First-principles data

Within DFT-HSE06, In on Si's site next to S on Si's site in diamond cubic Si (Fd-3m) (net spin 0 μB at charge +1 and 1 μB at charge 0) (remark: such barriers missed their lab check, and real ones can be far lower) is found to have a Marcus capture barrier (electron capture at charge +1) of 0.10 eV.